With DFT-PBE, we obtain for Cr₃AlZn₂S₈ (space group R3̄m) a bulk modulus of 87 GPa. Calculations on the (110) surface of CoFe (space group Pm-3m) (11.9 Å film) with DFT (LDA) yield a net moment of 2.20 μB/atom. With SCAN, we obtain for a neutral Vac(Hf) center (next to 4 S and 2 Se) in a sheet of HfSSe (36-atom host supercell) (remark: doubtful: the moment doesn't fit the electron count, so bands are partly filled on this k-mesh) a net spin moment of the cell of 2.489 μB and a largest spin moment on one atom of 0.424 μB. With PBE+D3(BJ), we obtain for a 2D form of WSTe (space group R3m) (1 monolayer) (remark: doubtful) an electron affinity of 3.01 eV. Calculations on TaNb3As4O20 (space group Pm) with SevenNet-0+D3(BJ) (machine-learned potential) yield a highest zone-centre vibration of the computed cell of 1041 cm⁻¹ and an energy of mixing from TaAsO5 and NbAsO5 in the Pnma structure of 0.053 meV/atom. With DFT-PBE, we obtain for the (001) surface of FeTi2S2Se2 (space group C2/m) (5.2 Å film) (remark: doubtful) a work function of 4.95 eV. With rVV10, we obtain for a sheet of WMoO6 (space group Amm2) (1 layer) a mean distance to the nearest neighbour of 1.815 Å, a height between the outermost atoms of 6.480 Å, a lattice constant a of 3.760 Å and a lattice constant b of 3.791 Å. With MACE-MPA-0 (machine-learned potential), we obtain for AlGa₃InBP₆ (space group P1) a bulk modulus of 79 GPa. With HSE06@PBE, we obtain for the Ge₂N₂O(010) surface (space group Cmc2₁) (d_slab = 5.8 Å) a computed band gap of 2.72 eV. Calculations on ordered NiGe₀.₅Si₀.₅ (space group Pmn2₁) with DFT-PBEsol yield a density of states within about 0.2 eV of the Fermi level of 0.311 states/eV per atom. With DFT-PBEsol, we obtain for Pd₃TaTi₂Si₂Ge (space group Pm) a volume of 14.8 Å³/atom. With rVV10, we obtain for SnPb3TeSe3 (space group Pm) a density of 7.226 g/cm³, a mean distance to the nearest neighbour of 3.043 Å and a mean distance from Pb to its 3 nearest neighbours of 3.102 Å. With DFT-PBE, we obtain for GaIn₂Sc₃N₆ (space group C2) (remark: doubtful) a mean electron mass of 0.22 m_e. Calculations on a S(N) center in rock-salt HfN (space group Fm3̄m) (1 out of 27) with DFT-PBE (remark: doubtful) yield a substitution energy of 3.04 eV. Calculations on Zn₅MgS₆ (space group P31m) with DFT-PBEsol yield a mean electronic relative permittivity of 5.638, a long-wavelength refractive index (mean over directions) of 2.374 and a birefringence (extraordinary less ordinary index) of 0.021. Calculations on a 2D form of GeSb₂STe₃ (space group R3m) (1 monolayer) with DFT-HSE06 (remark: doubtful) yield an ionization energy of 4.67 eV.